Simulation summary

| compound | symmetry | system | method | result | expt. |
|---|---|---|---|---|---|
| L10 iron palladium | - | at a pressure of 5 GPa | PET-OMat-S (machine-learned potential) | lowest optical phonon at the zone centre (negative if imaginary) 206.0 cm⁻¹ | - |
| ordered Mg$_{0.75}$Zn$_{0.25}$O | P4/mmm | -1.5% [001] uniaxial strain | rigid-ion Morse (force field) | energy relative to the unstrained cell 1.724 meV/atom; uniaxial stress, positive in tension -4.024 GPa | - |
| rock-salt LiCl | Fm-3m | +1.6% uniaxial strain along [001] | GGA-PBEsol | density 2.154 g/cm³; mean distance to the nearest neighbour 2.521 Å; shortest distance from Cl to its first shell of neighbours 2.521 Å; longest distance from Cl to its first shell of neighbours 2.571 Å; mean transverse strain -0.377 % | unstrained LiCl (Fm-3m): density = 2.068 g/cm³ (single crystal, 295 K) |
| ordered Ga$_{0.25}$Al$_{0.75}$N | P3m1 | +0.8% [0001] uniaxial strain | GGA-PBEsol | static dielectric constant 9.1 | - |